First-principles data

BiGe3Te4 in Pm, (30-1) surface
functional: optB86b-vdW
surface energy: 0.4 J/m²

(100)-oriented AlPrLi2O4 surface in No. 121
functional: LDA
surface energy: 1.6 J/m²

Y4Mg3Si2 in Amm2, (110) surface
functional: r²SCAN
surface energy: 0.9 J/m²

(100)-oriented Hf2MgCaO6 surface in No. 137
functional: r²SCAN
remark: perhaps lowered by a distortion
surface energy: 1.9 J/m²

(10-11)-oriented magnesium oxide surface in No. 194
functional: r²SCAN
remark: may be polar
surface energy: 2.0 J/m²
experimental value: MgO (Fm-3m): mean surface energy 1.2 J/m² (approximate experimental value)

ScInTeO6 in P321, (30-32) surface
functional: r²SCAN
surface energy: 1.4 J/m²

(02-1)-oriented Pd2Ni13 surface in No. 2
functional: r²SCAN
surface energy: 2.1 J/m²

Li2MgSnSe4 in Aem2, (111) surface
functional: r2SCAN+rVV10
surface energy: 0.5 J/m²